crystal  case  theory  remark  result
hydroxylated monoclinic HfO2(-111), with 2.3 terminal OH and 2.3 bridging OH per nm²  band of the symmetric Hf-O stretch of OH bonded to two Hf (mixed with the symmetric Hf-O stretch of O bonded to two Hf; skeletal bend at Hf bonded to two Cl and three O; one mode per cell) at the reacting site before the step (O)2HfCl2* + H2O → (O)2HfCl(OH)* + HCl (earlier: HfCl4 binds at O-H and loses Cl as HCl, then the grafted group loses Cl as HCl to another O-H), 1.3 nm² cell  DFT-PBEsol  not checked against measurements; less sure, as it couples to atoms that were held  I$_{IR}$ per cell (E ⊥ surface) 11 km/mol
gas-phase dissociation B(vinyl)2 → B(vinyl) + C2H3  -  PBE0-D3(BJ)//ωB97X-D3(BJ)  not checked against measurements  dissociation energy at 0 K 4.42 eV
elementary step Mo(NH$_{3}$)Cl$_{5}$* → Mo(NH$_{3}$)Cl$_{4}$* + Cl* on β-Mo$_{2}$N(001) (Mo/N termination)  -  RPBE//rev-vdW-DF2  further bonds break past the saddle  activation energy from the adsorbed reactant 0.90 eV
gas-phase reaction SiMe3(SH) → SiMe3 + SH  -  ωB97M-V//PBE0-D3(BJ)  not checked against measurements  bond dissociation enthalpy at 298 K 402.8 kJ/mol; Gibbs free energy change of the reaction at 298 K and 1 bar 359 kJ/mol; Gibbs free energy change of the reaction at 500 K and 1 bar 329 kJ/mol; Gibbs free energy change of the reaction at 700 K and 1 bar 299 kJ/mol
clean Mo(110)  Cl atom (in BCl; bonded to B) of reacted BCl3 (split into BCl (on Mo) and 2 × Cl (on Mo)), coverage 0.89 per nm²  r2SCAN+rVV10  other products may be lower  d_Cl-B 1.77 angstrom; z coordinate relative to the highest non-hydrogen atom of the slab without adsorbate 3.3 angstrom
ZrO$_{2}$ in the monoclinic P21/c structure, Si content 6.25% of cation sites, uncompensated oxygen-vacancy content 1.56% of oxygen sites  stress-free, one quasi-random Zr30Si2O63 cell  r2SCAN+rVV10  -  monoclinic angle β 100.1 degrees; volume per cation 34.99 Å^3
the gas-phase dissociative electron attachment e⁻ + tBuCHO → CH3C(CH2)(CH3)CHO⁻ (rearranged) + H  parent molecule: 2,2-dimethylpropanal  r2SCAN-D4//ωB97X-D3(BJ)  not checked against measurements  thermochemical threshold E$_{th}$(0 K) 3.06 eV
bare rutile TiO2(110)  Cl atom (in ClMoO2; bonded to Mo, and to Ti of the surface) of the adsorbed product of the step MoO2Cl2 → MoO2Cl* + Cl*, coverage 0.87 per nm²  r2SCAN+rVV10  the product may have lower forms  d_Cl-Mo 2.43 angstrom; d(Cl–Ti_surf) 2.60 angstrom; z coordinate relative to the highest non-hydrogen atom of the slab without adsorbate 1.2 angstrom